First-principles data

When Ge1 Ni1 Ti1 in F-43m, #216 (constrained to the TiNiSn lattice) is calculated with PBEsol, the maximum local spin moment is 0.000 μ_B, the Poisson's ratio (Voigt–Reuss–Hill average) is 0.181, the polycrystalline longitudinal elastic wave velocity vl is 5.226 km s⁻¹, the polycrystalline shear wave velocity is 3.261 km s⁻¹ and the θD from elastic constants is 417.3 K.